| Compound | Space group | System | experimental value | Theory | Remark | γ$_{surf}$ [J m-2] |
|---|---|---|---|---|---|---|
| (111)-oriented fcc Co surface | - | 8.1 Å film | Co (Fm-3m): mean surface energy = 1.95 J/m² (solid-vapour, near melting point) | PW91 | doubtful: it includes the strain energy of another functional's geometry | 2.04 |
| (100)-oriented PbSnSTe surface | No. 59 | 6.5 Å film | - | GGA-PBEsol | - | 0.53 |
| (010)-oriented PdNi$_{3}$ surface | No. 11 | 5.4 Å film | - | MEAM (force field) | - | 1.85 |
| (11$\bar{2}$0)-oriented TiWC surface | No. 156 | 4.5 Å film | - | PET-MAD-S 1.6 (machine-learned potential) | - | 3.60 |